Computed values

1. rutile SnO2 [P42/mnm], at 5 GPa: DFT-PBEsol lattice constant a 4.724 Å, unit-cell parameter c 3.203 Å, calculated density 7.003 g cm⁻³, avg. NN distance r_NN 2.043 Å, min. Sn–1NN distance 2.043 Å, longest Sn–neighbour distance in the first coordination sphere 2.061 Å; vs observed: SnO2 (rutile, P42/mnm) at ambient pressure: a = 4.74, c = 3.19 Å; SnO2 (tetragonal, P42/mnm) at ambient pressure: density 7 g/cm³
2. alpha-MgH2: DFT-r2SCAN lattice constant a 4.472 Å, unit-cell parameter c 2.989 Å, calculated density 1.462 g cm⁻³, avg. NN distance r_NN 1.927 Å, minimum pair distance r_min around Mg sites 1.927 Å; vs observed: a = 4.52, c = 3.025 Å (β, rutile type), density 1.38 g/cm³